Calculated properties

- zirconium at the coincidence-lattice interface of rhodium (111) with the oxygen-terminated (0001) face of α-quartz SiO2, lowest-energy site, one solute atom per 0.81 nm², 13:4 surface unit cell match, twist angle 13.9°, SiO2 strain -1.5% and -1.5%: r2SCAN (remark: an idealized interface, with no sites tried inside the SiO2) shortest Zr-O distance from the solute 2.02 Å, shortest Zr-Rh distance from the solute 2.45 Å, Bader charge of the Zr solute 2.35 e, Voronoi volume of the Zr solute 12.2 Å³